compound	symmetry	functional	remark	highest optical phonon frequency at Γ [cm^-1]
tetragonal BaCaPF	P4/nmm	PBEsol	without LO-TO splitting	304
rhombohedral ScGaCO	R-3m	r2SCAN	without LO-TO splitting	663